Computed values

## tetragonal CuMn2InSe4 (space group I-42m), neutral point defect O(i), 32-site supercell, all Δμ = 0 relative to the elemental phases
LDA results
remark: doubtful: it includes the strain energy of another functional's geometry
defect formation enthalpy ΔH_f: -0.19 eV

## triclinic Ta2W2S7Te (space group P1), neutral point defect V(W) (6-fold site), 24 atoms per supercell
r2SCAN+D3(BJ)-ATM results
remark: doubtful: the cell, or its vacuum, may be too small for this result
DOS within ~0.4 eV of E_F: 0.317 states/eV per atom

## trigonal Co7Pd2Ni (space group P3m1), point defect Cu(Co) (site 4 of 7), 14.3% Cu substitution
optPBE-vdW results
DOS within ~0.4 eV of E_F: 1.034 states/eV per atom
spin polarisation near the Fermi level: -63.92 %
net μ_spin per cell: 11.23 μ_B
largest single-site spin moment (m_max): 1.792 μ_B

## monoclinic Sb2STe2 (space group Cm), point defect P(S) (3-fold site), substitution level 1/6
SevenNet-0+D3(BJ) (machine-learned potential) results
substitution energy: 0.98 eV

## tetragonal Ni4CuAl5 (space group P4/mmm)
MACE-MPA-0 (machine-learned potential) results
Voigt–Reuss–Hill shear modulus: 62.83 GPa
VRH Young's modulus: 166.9 GPa
C11: 203.5 GPa
C12: 141.9 GPa
C13: 145.1 GPa
C33: 189.8 GPa

## tetragonal Mg3MnO4 (space group I4/mmm)
SevenNet-0 (machine-learned potential) results
remark: not the ground state
lowest q = 0 optical phonon frequency ν_opt (minus sign if imaginary): 182.3 1/cm

## tetragonal Mg3Ir2Ag (space group P4/mmm)
MS-PBEl results
remark: doubtful: it includes the strain energy of another functional's geometry
formation energy from the elements: -0.23 eV per atom

## tetragonal Ta4CdRh11 (space group P4/mmm), mid pair
WC results
remark: doubtful: it includes the strain energy of another functional's geometry
energy of the pair relative to the two isolated defects: 0.000 eV

## (11-20) rhombohedral BaPdCuSi surface (space group R3m), 4.2-Å-thick slab
r²SCAN results
DOS within ~0.2 eV of E_F: 0.619 states/eV per atom

## tetragonal NaMg2AlS4 (space group I-42m)
r²SCAN results
V/N: 22.7 Å^3/atom

## β-HgS (space group F-43m), point defect Ir(Hg), substitution level 1/16
r2SCAN+D3(BJ)-ATM results
remark: doubtful: the moment doesn't fit the electron count, so bands are partly filled on this k-mesh
net μ_spin per cell: 2.037 μ_B
largest single-site spin moment (m_max): 0.973 μ_B

## tetragonal Ta5Mo (space group P4/mmm), neutral point defect V(Ta) (site 1 of 3), 24-site supercell, μ_Mo at the Mo-rich limit
GGA-PBEsol results
defect formation enthalpy ΔH_f: 3.19 eV

## AuInBi (space group P3m1), (11-20) surface, 9.4 Å film
WC results
remark: doubtful: it includes the strain energy of another functional's geometry
E_surf: 0.65 J m⁻²

## Mn3C2 (space group R-3c)
MS0 results
net magnetic moment μ: 1.35 μ_B/atom

## monoclinic Sc2RuGeSi (space group C2/m)
GGA-PBEsol results
lowest q = 0 optical phonon frequency ν_opt (minus sign if imaginary): 105.8 1/cm

## SrNi4O8 (space group R-3m), B substituting for O (site 1 of 2), 1 in 16
N12 results
remark: doubtful
DOS within ~0.4 eV of E_F: 0.441 states/eV per atom
spin polarisation near the Fermi level: 51.92 %
net μ_spin per cell: 4.995 μ_B
largest single-site spin moment (m_max): 1.091 μ_B

## trigonal Cd2HgSe2Te (space group P3m1)
HISS results
computed max. energy gap near E_F: 0.700 eV
computed HOMO-LUMO energy gap ΔE_HL: 0.700 eV

## RuRhPtAl3 (space group Amm2), (010) surface, 8.3 Å film
HSE06 results
DOS within ~0.2 eV of E_F: 0.264 states/eV per atom

## monoclinic H4CoO2Br2 (space group C2/m), neutral point defect O(i), 27 atoms per supercell
HSE06 results
remark: doubtful
computed max. energy gap near E_F: 3.891 eV

## Ta2NbN3 (space group P63/mmc)
GGA-PBEsol results
DOS within ~0.4 eV of E_F: 0.273 states/eV per atom

## Ac2Cu2O5 (space group C2/m), (110) surface, 7.8 Å film
r²SCAN results
average nearest-neighbor distance ⟨d_NN⟩: 1.969 angstrom
slab thickness between the outermost nuclei: 6.958 angstrom
minimum nearest-neighbour distance: 1.806 angstrom

## (11-20) hexagonal AgAuAl2O4 surface (space group P-6m2), 4.3-Å-thick slab
r²SCAN results
electron affinity (EA): 3.64 eV

## tetragonal TiPd9Al2 (space group P4/mmm), neutral point defect V(Ti), 48-site supercell, all Δμ = 0 relative to the elemental phases
r²SCAN results
remark: doubtful
defect formation enthalpy ΔH_f: 3.75 eV

## TaMo2Si6 (space group C2/m), (001) surface, 9.0 Å film
r²SCAN results
DOS within ~0.2 eV of E_F: 0.476 states/eV per atom

## monoclinic Na2CrF4 (space group P2_1/c)
HSE06 results
minimum nearest-neighbour distance: 1.978 angstrom

## hexagonal Sc3Ru3Ge2Si (space group P-62m)
GGA-PBEsol results
DOS within ~0.2 eV of E_F: 0.302 states/eV per atom
Voigt–Reuss–Hill shear modulus: 97.18 GPa
VRH Young's modulus: 243.7 GPa
C11: 306.7 GPa
C12: 111.4 GPa
C13: 113.0 GPa

## (11-20) rhombohedral SrPbSe2 surface (space group R-3m), 4.4-Å-thick slab
LDA results
ionization potential: 4.80 eV

## Sc2Sb2Se3Te3, sheet
WC results
remark: doubtful
ionization potential: 5.00 eV

## Nb2AlC MAX phase, point defect Pt(Nb), substitution level 1/16
HSE06 results
substitution energy: 2.13 eV

## SnPS3, nanosheet
SCAN results
electron affinity (EA): 4.00 eV

## CaCrO3, (001) slab, about 8 Å thick, with selenium in place of the outermost oxygen
r²SCAN results
E_vac − E_F: 5.50 eV

## KMgTlSiTe4 (space group I222), Ag substituting for Mg, 1 in 4
AM05 results
remark: doubtful: it includes the strain energy of another functional's geometry
substitution energy: 2.13 eV